Calculated properties

Task: estimate the PBEsol on HSE06 geometries result for the F_O-Ca_Al associate in corundum (alumina) (defect charge +1, electron spin 1/2, point symmetry ~C1).
Answer: net spin on all the Al atoms -0.01 electrons, net spin on all the Ca atoms 0.01 electrons, net spin on all the F atoms 0.00 electrons and net spin on all the O atoms 0.99 electrons

Q: What does LDA give for Ho-doped polar orthorhombic HfO2 (Pca2₁) with Ho on 12.5% of cation sites and charge-compensating vacancies on 3.12% of O sites (σ = 0, Hf28Ho4O62 SQS (one configuration), homogeneous P reversal through Pbcm, O anions traversing the metal planes) (remark: not checked against measurements)?
A: The switching barrier is 177.0 meV per formula unit, the energy of the reversed state relative to the start, with the dopants left in place is 20.5 meV per formula unit and the spontaneous polarization (half the charge switched along c) is 70.5 μC/cm².

Q: What does RPBE//rev-vdW-DF2 give for CH3CH(CH3)OH adsorbed on Ru(0001) precovered with 4.9 C2H5 per nm² (1.02 nm² cell) (remark: the same calculation in rev-vdW-DF2 missed its lab check on clean surfaces; the layer has a lower arrangement that the search missed; the search may have missed a lower arrangement of the layer)?
A: The adsorption energy (negative if bound) is 0.78 eV and the change in adsorption energy from the clean surface (positive if weaker) is 0.80 eV.

Task: estimate the PW6B95-D3(BJ)//ωB97X-D3(BJ) (ωB97X-V for some structures) result for the reactant-complex minimum on the gas-phase potential energy surface for the oxidative addition Ru(C6H6) + HBr → RuH(C6H6)Br (spin multiplicity 3) (remark: not checked against measurements).
Answer: enthalpy at 298 K relative to the separated reactants -52.7 kJ/mol

Task: estimate the r2SCAN+rVV10 result for a surface O atom (bonded to Si, and to Ga of the adsorbate; 0.3 Å below the adsorbate-free surface's top heavy atom) beside the adsorbed product of the step O-GaEt2* → O-Ga(CH2CH2)* + C2H6 (earlier: GaEt3 binds at O-H and loses Et as C2H6) on SiO2(101) (α-cristobalite, single SiOH: 4.9 nm⁻²) (θ = 0.61 nm⁻²) (remark: the product may have lower forms).
Answer: bond length O-Si 1.59 Å and bond length O-Ga (to the adsorbate) 1.79 Å

Task: estimate the r2SCAN ΔSCF result for an O atom (of a hydroxyl; neighbours Ga at 1.91 Å (which has 3 O), Zn at 1.98 Å (4 O); H at 0.966 Å; 0.97 Å from the defect) at interstitial H (charge -1; as a hydroxyl; nearest metals Zn at 2.3 Å, Ga at 2.5 Å, Ga at 3.1 Å, Zn at 3.4 Å and Ga at 3.4 Å) in a-GaZnO (Ga:Zn = 2:1) (remark: a learned potential made the glass; metals trap two of the electrons; without the cell's charged background, about 0.2 eV higher per unit of positive charge).
Answer: core-level O 1s binding-energy shift (relative to its element's mean in the defect-free film) 0.33 eV

Task: estimate the PBEsol ΔSCF on r2SCAN+rVV10 geometries result for an N atom (in C9H17N2Zr; bonded to 2 C and Zr; one of 2 alike) of the adsorbed product of the step Ge-H* + ZrCp(NMe2)3 → Ge-Zr(C5H5)(NMe2)2* + HNMe2 on Ge(100)-(2×1) with the dangling bond of every dimer atom saturated by one H (θ = 0.78 nm⁻²) (remark: its lab check passed, but had no case like this; the product may have lower forms).
Answer: core-level N 1s binding energy (from the vacuum level of the adsorbate-free surface, calibrated to one measured line) 402.86 eV

Task: estimate the ωB97M-V//r2SCAN+rVV10 result for the reaction Zr* + 4 F* + 4 HI(g) → ZrI4(g) + 4 HF(g) at the added Zr atom (originally bonded to 6 F) on β-ZrF4(100) with one extra ZrF4 unit (surface area of 1.54 nm² per cell) (remark: r2SCAN+rVV10 missed its lab check on which materials etch).
Answer: overall reaction energy per atom removed 3.43 eV

Q: What does HISS give for zirconium on the aluminum site near the interface of a-ZrO2 on a-Al2O3 (1.0 Å deep in the a-Al2O3 layer measured from interface 1, bonded to 5 O) (remark: one site in one model; a metastable level in HSE06; not converged with the cell's size; the same calculation in HSE06 missed its lab check)?
A: The transition level above valence band of amorphous ZrO2 (0/-1) is 5.11 eV.

Task: estimate the r²SCAN result for an N vacancy with added H near the interface of Al2SiO5 on GaN(0001) (0.8 Å into the GaN from interface 2, the N face, (000-1), of GaN against Al2SiO5) (remark: one site in one model; the passivant doesn't stay bonded at the defect; includes a wider rearrangement of the stack; its depth differs with its charge; the same calculation in HSE06 missed its lab check).
Answer: transition level above valence band of GaN (+2/0) 1.72 eV

Q: What does r2SCAN + harmonic transition-state theory give for interstitial B (B_i) diffusion in TiAlN2 (I4_1/amd, no. 141) (in-plane (001) diffusion, fastest direction, B kicking out N, 1 bar B2H6 / 1 bar H2, dilute-solution limit without compound formation) (remark: not checked against measurements)?
A: The log10 of the permeability in atoms/(m s) (100 °C) is -59.9, the log10 of the permeability in atoms/(m s) (400 °C) is -21.2 and the log10 of the permeability in atoms/(m s) (800 °C) is -3.0.

Task: estimate the rev-vdW-DF2 result for the band of the in-plane vibration of H bonded to three Mo (the higher in wavenumber of 2 such; one mode per cell) at the reacting site before the step Et* + H* → C2H6 (earlier: C2H6 dissociates at a bond to H) on clean Mo(110) (in-plane cell area of 1.1 nm²) (remark: such values missed their lab check in r2SCAN+rVV10).
Answer: harmonic wavenumber 847 cm-1

Q: What does rev-vdW-DF2 give for CH3CN* → CH2CN* + H* on Al-precovered Al/Co-terminated CoAl(110) (14.3 Al/nm²) (in-plane cell area 0.91 nm²) (remark: not checked against measurements)?
A: The reaction energy (each species adsorbed separately) is -0.32 eV.

Q: What does r2SCAN+rVV10 give for the etch step HF(g) → F (on 3 Ni) + H (on 3 Ni) (HF breaking its H-F bond) on clean Ni(111) (surface area of 0.83 nm² per cell) (remark: not checked against measurements)?
A: The adsorption energy before reaction (negative if bound) is -0.26 eV and the reaction energy (from the separated reactants to the product) is -1.19 eV.

Q: What does r²SCAN give for TaAl3 (tantalum trialuminide) (I4/mmm, no. 139) (tI8 D0₂₂, shear loading on (001) toward [010], all other stresses relaxed) (remark: past the first instability in r2SCAN)?
A: The volume change (at 24.5% shear strain) is 4.8 %, the volume change (at 28% shear strain) is 6.1 %, the volume change (at 30% shear strain) is 6.8 %, the volume change (at 31.5% shear strain) is 7.3 % and the volume change (at 33.2% shear strain) is 7.8 %.

Q: What does PBE0-D3(BJ)/SMD//B3LYP-D4 give for the process H2O2 + TiF3(NH2) → NH3 + TiF3(OOH) in the aqueous phase (in pure water, 1 M undissociated molecules, continuum solvation only) (remark: checked against only a few measurements)?
A: The Gibbs energy of reaction at 25 °C is -50.0 kJ/mol.

Q: What does r²SCAN give for Si_N near the Si3N4/GaN polar-face interfaces (d = 3.9 Å into GaN, interface 1: Ga-polar GaN(0001)/Si3N4) (remark: one site in one model; a metastable level in HSE06; the same calculation in HSE06 missed its lab check)?
A: The transition level above valence band of GaN (0/-1) is 1.42 eV.

Task: estimate the rev-vdW-DF2 result for the reaction cyclo[CH(CH2CH3)CH2CH2CH2CH2]* → cyclo[C(CH2CH3)CH2CH2CH2CH2]* + H* on Rh(100).
Answer: C-H distance in the transition state (breaking bond) 1.55 Å, magnitude of the transition state's imaginary frequency (rigid slab) 797 cm-1, net Bader charge on the adsorbate in the transition state 0.02 e and zero-point correction to the forward barrier -0.17 eV

Task: estimate the ωB97M-V//r2SCAN+rVV10 result for the reaction MgCl2* + en(g) → MgCl2(en)* (en = ethylenediamine) at a top Mg atom (originally bonded to 5 O) on clean MgO(100) (surface area of 1.41 nm² per cell) (remark: not checked against measurements; a state may be metastable).
Answer: reaction energy of the ligand's uptake -1.62 eV

Q: What does DD-r2SCAN give for Al on Hf's site next to Ti on Hf's site in HfO2 (Pca21) (in its lowest form at each charge) (remark: the pair may not be bound; not checked against measurements)?
A: The transition level above valence band (-2/-3) is 5.67 eV, the pressure coefficient of the transition level's height above the valence band (-2/-3) is 26 meV/GPa and the pressure coefficient of the transition level's depth below the conduction band (-2/-3) is -14 meV/GPa.

Task: estimate the LDA result for perovskite SrTiO3 with 4 Ba for Sr in 8 formula units (one quasi-random cell, (110) film clamped to the lattice of SrRuO3, space group Ama2, pseudocubic axes a ≤ b) (remark: the same calculation in r2SCAN+rVV10 missed its lab check; functionals give different space groups; for one orientation of the dopants; the cell is polar, so this may be a frozen ferroelectric's response; r2SCAN+rVV10 missed a lab check of how strain shifts anatase's soft mode; omits the quantum motion that keeps real SrTiO3 non-polar).
Answer: soft-mode frequency along a 95 cm-1, soft-mode frequency along b 95 cm-1, soft-mode frequency along c 86 cm-1, soft-mode share of the ionic permittivity along a 0.13, soft-mode share of the ionic permittivity along b 0.13 and soft-mode share of the ionic permittivity along c 0.71

Task: estimate the r²SCAN result for an O atom (bonded to 1 In and 2 Zn; to 2 In and 2 Zn without the defect; 3.98 Å from the defect) at interstitial H (charge -1; as a hydroxyl; nearest metals Zn at 2.6 Å, Zn at 2.7 Å, In at 3.0 Å, Ga at 3.5 Å and In at 3.8 Å) in InGaZnO4 in a low-density amorphous state at 4.75 g/cm³ (remark: not checked against measurements; a learned potential made the glass; the structure isn't a minimum in HSE06; metals trap two of the electrons, and in HSE06 such forms are almost never as stable as charge +1; includes a lasting rearrangement of the glass; without the cell's charged background, about 0.2 eV higher per unit of positive charge; with the core hole its sign may differ).
Answer: initial-state O 1s binding-energy shift (relative to its element's mean in the defect-free film) -0.35 eV and initial-state O 1s binding-energy shift (relative to the same atom without the defect) -0.20 eV

Task: estimate the r²SCAN result for the N_O-Mg_Sc associate in cubic scandium oxide (charge 0, C1 symmetry, local vibrational mode: the only one).
Answer: share of the mode's kinetic energy (on the defect's N) 0.55, share of the mode's kinetic energy (on an O 1.56 Å from the defect's N) 0.26, share of the mode's kinetic energy (on a Sc 2.04 Å from the defect's N) 0.04 and angle of the motion from a ⟨111⟩ direction (for the defect's N) 2 degrees

Q: What does r2SCAN on r2SCAN+rVV10 geometries give for a surface Co atom (bonded to H and 9 Co, and to O of the adsorbate; 0.1 Å above the adsorbate-free surface's top heavy atom) beside the adsorbed product of the step H2O → OH* + H* (H2O dissociates at a bond to H) on bare Co(0001) (coverage 1.19 per nm²) (remark: the product may have lower forms)?
A: The Bader charge of Co (ground state) is 0.28 e, the Bader charge of Co (with the core hole, counting its charge) is 0.12 e, the local spin moment of Co (ground state) is 1.91 μB and the local spin moment of Co (with the core hole) is 0.57 μB.

Q: What does HSE06 give for a Ru_Ga center in Ga7AlAs8 (F-43m, no. 216) (ordered compound, not a random alloy, Wyckoff site 4a, 4 × As at d_avg = 2.46 Å)?
A: The distance from the Ru atom to its nearest neighbour, As (charge +1) is 2.37 Å, the displacement of the Ru atom from the lattice site (charge +1) is 0.05 Å, the distance from the Ru atom to its nearest neighbour, As (charge 0) is 2.37 Å, the displacement of the Ru atom from the lattice site (charge 0) is 0.03 Å, the distance from the Ru atom to its nearest neighbour, As (charge -1) is 2.35 Å and the displacement of the Ru atom from the lattice site (charge -1) is 0.20 Å.

Q: What does r2SCAN with semicore states give for an O atom (bonded to 1 In and 3 Zn at 1.95 to 2.12 Å) in amorphous In-Ga-Zn oxide (In:Ga:Zn = 1:4:1) (defect-free, quenched sample 4) (remark: such values missed their lab check; a learned potential made the glass)?
A: The quadrupole coupling C_Q of ¹⁷O is 2.11 MHz.

Task: estimate the r²SCAN result for a Ga atom (with a share of the trapped electrons; neighbours O at 1.87, 1.92 and 1.93 Å; nearest metal Ga at 2.50 Å; 1.6 Å from the defect) at an O vacancy with one H 2.2 Å away (charge -1; as H on metal; the missing O was bonded to 3 Ga; the metals nearest to the vacant site are Ga at 1.6 Å, Ga at 1.6 Å, Ga at 2.5 Å, Ga at 3.2 Å and Ga at 3.3 Å) in amorphous multicomponent oxide with In, Ga and Zn cations in a mole ratio of 1:3:2 (remark: not checked against measurements; a learned potential made the glass; metals trap two of the electrons, and in HSE06 such forms are almost never as stable as charge +1; without the cell's charged background, about 0.2 eV higher per unit of positive charge; with the core hole its sign may differ).
Answer: initial-state Ga 1s binding-energy shift (relative to its element's mean in the defect-free film) 0.44 eV and initial-state Ga 1s binding-energy shift (relative to the same atom without the defect) -0.11 eV

Task: estimate the PBEsol + non-self-consistent spin-orbit coupling on rescaled r2SCAN geometries result for a substrate-free layer, 1.86 nm thick, parallel to the (101) plane of Ru2Al3 (I4/mmm, no. 139) (atomic layers: 31, termination: Al on both faces, as-cut spacing to next Al layer: 0.58 Å, temperature: 300 K, transport direction: [1-1-1]) (remark: not checked against measurements).
Answer: ballistic conductance per width (Fermi level shifted by -0.2 eV) 5.99 G₀/nm, ballistic conductance per width (Fermi level shifted by -0.1 eV) 6.98 G₀/nm, ballistic conductance per width (Fermi level shifted by +0.1 eV) 5.54 G₀/nm and ballistic conductance per width (Fermi level shifted by +0.2 eV) 4.76 G₀/nm

Task: estimate the r2SCAN with semicore states result for an O atom (bonded to 4 In at 2.14 to 2.27 Å) in amorphous In2O3 (defect-free, quenched sample 6) (remark: such values missed their lab check; a learned potential made the glass).
Answer: quadrupole coupling C_Q of ¹⁷O -1.41 MHz

Q: What does CCSD(T)//ωB97X-D3(BJ) give for the reaction CuI(g) + Si2Cl6(g) → Cu(SiCl3)(g) + SiCl3I(g) (remark: not checked against measurements)?
A: The reaction enthalpy at 298 K is 22.8 kJ/mol.

Q: What does r2SCAN on HSE06 geometries give for Zn on Ga's site next to Zn on Ga's site in wurtzite GaN (P63mc) (charge 0, spin 1, about Cs symmetry, nucleus: Ga with 4 N at 1.93 to 1.95 Å, 1.93 Å from the atom with the most spin) (remark: probably depends on the cell's size; the sign means little, as η is near 1)?
A: The quadrupole coupling eQVzz/h of ⁶⁹Ga is 3.90 MHz.

Task: estimate the r2SCAN with semicore states result for an O atom (bonded to 3 In at 2.08 to 2.23 Å) in a-InGaO (In:Ga = 2:1) (quenched, defect-free, sample ID 5) (remark: such values missed their lab check; a learned potential made the glass).
Answer: quadrupole coupling C_Q of ¹⁷O 2.00 MHz